First-principles data

Calculations on Ge1 La1 Pd1 in I4₁md with r²SCAN yield an interband ε2 at 3 eV of 11 and an interband ε2 at 5 eV of 8.7.